{"formula": "orthorhombic Ga3AlPBi3", "sg": "Pmm2", "xc": "HSE06", "electronic density of states near the Fermi level (within about 0.4 eV) [states/eV per atom]": 0.028}
{"formula": "tetragonal Ca2Y6Ga3Si", "sg": "I4mm", "xc": "PBEsol", "electronic density of states near the Fermi level (within about 0.4 eV) [states/eV per atom]": 0.877, "isotropic shear modulus μ (Hill approximation) [GPa]": 22.86, "VRH Young's modulus [GPa]": 58.44, "elastic stiffness c11 [GPa]": 76.45, "elastic stiffness c12 [GPa]": 15.70, "elastic stiffness c13 [GPa]": 38.48}
{"formula": "monoclinic CuPdNi2", "sg": "P2/m", "xc": "LDA (VWN)", "electronic density of states near the Fermi level (within about 0.4 eV) [states/eV per atom]": 1.456, "degree of spin polarisation around EF [%]": -40.79, "highest spin moment of any atom [μB]": 0.570}
{"formula": "TiMo2Al9", "sg": "Fmmm", "xc": "PBEsol", "electronic density of states near the Fermi level (within about 0.4 eV) [states/eV per atom]": 0.387, "isotropic shear modulus μ (Hill approximation) [GPa]": 79.51, "VRH Young's modulus [GPa]": 199.5, "Poisson's ratio from the Hill-averaged bulk and shear moduli": 0.255, "polycrystalline longitudinal sound velocity [km/s]": 7.360, "isotropic aggregate VS [km/s]": 4.223}
{"formula": "Ta4ZrNbW2Co4", "sg": "Amm2", "case": "+1.5% biaxial strain in the (001) plane", "xc": "mBEEF", "electronic density of states near the Fermi level (within about 0.4 eV) [states/eV per atom]": 0.901}
{"formula": "monoclinic Ca2Pt2Ga", "sg": "C2/m", "xc": "WC", "electronic density of states near the Fermi level (within about 0.4 eV) [states/eV per atom]": 0.429}
{"formula": "Mn2Pb", "sg": "P63/mmc", "xc": "LDA (VWN)", "electronic density of states near the Fermi level (within about 0.4 eV) [states/eV per atom]": 0.988, "degree of spin polarisation around EF [%]": -32.79, "highest spin moment of any atom [μB]": 3.005}
{"formula": "Mg2LaY3", "sg": "P4/mmm", "xc": "r2SCAN+SOC", "electronic density of states near the Fermi level (within about 0.4 eV) [states/eV per atom]": 1.173, "energy relative to the composition-weighted average of MgLa2 and MgY2 in their P4/mmm forms [meV per atom]": 0.248}
{"formula": "PdSn", "sg": "Pnma", "xc": "HSE06", "electronic density of states near the Fermi level (within about 0.4 eV) [states/eV per atom]": 0.229}
{"formula": "orthorhombic Hf6Mo2WPd3", "sg": "Cmmm", "xc": "LDA", "electronic density of states near the Fermi level (within about 0.4 eV) [states/eV per atom]": 0.697}
{"formula": "tetragonal Ni6Ga4AlIn", "sg": "I4/mmm", "xc": "LDA", "electronic density of states near the Fermi level (within about 0.4 eV) [states/eV per atom]": 0.437}
{"formula": "tetragonal ZrCo2Al", "sg": "I4/mmm", "xc": "rVV10", "electronic density of states near the Fermi level (within about 0.4 eV) [states/eV per atom]": 0.530, "degree of spin polarisation around EF [%]": 48.36, "highest spin moment of any atom [μB]": 0.610}
{"formula": "TiIrRh2", "sg": "P4/mmm", "xc": "rev-vdW-DF2", "electronic density of states near the Fermi level (within about 0.4 eV) [states/eV per atom]": 0.835}
{"formula": "monoclinic Ir2In2B", "sg": "C2/m", "xc": "PBEsol", "electronic density of states near the Fermi level (within about 0.4 eV) [states/eV per atom]": 0.328}
{"formula": "orthorhombic Hf4Sn2Bi5Sb", "sg": "Fmm2", "xc": "r2SCAN", "electronic density of states near the Fermi level (within about 0.4 eV) [states/eV per atom]": 0.387, "maximum zone-centre vibrational frequency of the computational cell [cm^-1]": 182.7, "energy relative to the composition-weighted average of Hf2SnSb3 and Hf2SnBi3 in their P-4m2 forms [meV per atom]": 11.84}
{"formula": "Co2Al2Si", "sg": "C2/m", "xc": "LDA", "electronic density of states near the Fermi level (within about 0.4 eV) [states/eV per atom]": 0.578}
{"formula": "cubic TiAl3Co4", "sg": "Im-3m", "xc": "PBEsol", "electronic density of states near the Fermi level (within about 0.4 eV) [states/eV per atom]": 0.613, "isotropic shear modulus μ (Hill approximation) [GPa]": 97.13, "VRH Young's modulus [GPa]": 250.3, "maximum zone-centre vibrational frequency of the computational cell [cm^-1]": 382.5, "Poisson's ratio from the Hill-averaged bulk and shear moduli": 0.288, "polycrystalline longitudinal sound velocity [km/s]": 7.068}
{"formula": "Ag2Al", "sg": "Cmcm", "xc": "LDA", "electronic density of states near the Fermi level (within about 0.4 eV) [states/eV per atom]": 0.259}
{"formula": "rhombohedral Nb5W3", "sg": "R32", "xc": "PBEsol", "electronic density of states near the Fermi level (within about 0.4 eV) [states/eV per atom]": 1.081, "maximum zone-centre vibrational frequency of the computational cell [cm^-1]": 237.7, "ΔE_mix vs. Pm-3n W and Pm-3n Nb [meV per atom]": 50.80}
{"formula": "tetragonal PtCuNi2", "sg": "P4/mmm", "xc": "HSE06", "electronic density of states near the Fermi level (within about 0.4 eV) [states/eV per atom]": 0.356, "degree of spin polarisation around EF [%]": -35.40, "highest spin moment of any atom [μB]": 0.983, "energy relative to the composition-weighted average of PtNi3 and PtCu3 in their Pm-3m forms [meV per atom]": 27.68}
{"formula": "cubic Sm2Rh6BC", "sg": "Fm-3m", "xc": "HISS", "electronic density of states near the Fermi level (within about 0.4 eV) [states/eV per atom]": 0.973, "degree of spin polarisation around EF [%]": 91.56, "highest spin moment of any atom [μB]": 5.245}
{"formula": "tetragonal PtRh3Cu2Al6", "sg": "I4mm", "xc": "PBEsol", "electronic density of states near the Fermi level (within about 0.4 eV) [states/eV per atom]": 0.329, "isotropic shear modulus μ (Hill approximation) [GPa]": 71.76, "VRH Young's modulus [GPa]": 189.9, "maximum zone-centre vibrational frequency of the computational cell [cm^-1]": 362.1, "Poisson's ratio from the Hill-averaged bulk and shear moduli": 0.323, "polycrystalline longitudinal sound velocity [km/s]": 5.758}
{"formula": "NbCr2", "sg": "I41/amd", "xc": "HSE06", "electronic density of states near the Fermi level (within about 0.4 eV) [states/eV per atom]": 0.675, "maximum zone-centre vibrational frequency of the computational cell [cm^-1]": 414.1}
{"formula": "tetragonal La2CuZnN", "sg": "P4/mmm", "xc": "v2-sregTM", "electronic density of states near the Fermi level (within about 0.4 eV) [states/eV per atom]": 0.635}
{"formula": "tetragonal ordered W0.75Mo0.25Ge0.25Si1.75", "sg": "P4mm", "xc": "HSE06", "electronic density of states near the Fermi level (within about 0.4 eV) [states/eV per atom]": 0.064}
{"formula": "BaSr3Cu4Sb4", "sg": "C2/m", "xc": "r2SCAN+SOC", "electronic density of states near the Fermi level (within about 0.4 eV) [states/eV per atom]": 0.171}
{"formula": "trigonal Ta2TiCo9", "sg": "P-3m1", "xc": "PBEsol", "electronic density of states near the Fermi level (within about 0.4 eV) [states/eV per atom]": 1.188}
{"formula": "rhombohedral GdYIr3Ga", "sg": "R3m", "xc": "PBEsol+SOC", "electronic density of states near the Fermi level (within about 0.4 eV) [states/eV per atom]": 0.683, "highest spin moment of any atom [μB]": 6.747, "largest single-atom μ_orb (magnitude) [μB]": 0.041}
{"formula": "rhombohedral Pt3C", "sg": "R-3c", "xc": "HSE06", "electronic density of states near the Fermi level (within about 0.4 eV) [states/eV per atom]": 0.351, "maximum zone-centre vibrational frequency of the computational cell [cm^-1]": 534.0}
{"formula": "triclinic HfScAu8Zn2", "sg": "P-1", "xc": "r2SCAN", "electronic density of states near the Fermi level (within about 0.4 eV) [states/eV per atom]": 0.327}
{"formula": "trigonal Mo3SnS6Se2", "sg": "P3m1", "xc": "SOGGA", "electronic density of states near the Fermi level (within about 0.4 eV) [states/eV per atom]": 0.080}
{"formula": "orthorhombic Mg2NiN2", "sg": "Fmmm", "xc": "optB88-vdW", "electronic density of states near the Fermi level (within about 0.4 eV) [states/eV per atom]": 0.449, "highest spin moment of any atom [μB]": 0.782}